* ordered HgSe0.5Te0.5 [No. 160], ε_[0001] = +1%, uniaxial: Stillinger-Weber (force field) average volume per atom 31.0 Å³ per atom
* Sn8AuPt [No. 21], (010) biaxial strain, ε = +2.4%: DFT (PBE) (remark: doubtful) density of states N(E) averaged over approximately E_F ± 0.2 eV 0.465 states/eV per atom
* ordered Ba0.5Ca0.5TiO3 [No. 25], ε_[010] = +3%, uniaxial: rigid-ion Morse (force field) (remark: doubtful) elastic strain energy 4.978 meV per atom, uniaxial normal stress (compression negative) 4.231 GPa
* Rb2SrCaBr6 [P21/c], on the lattice of Rb2SrPbBr6: r2SCANh calculated E_g (direct) 5.686 eV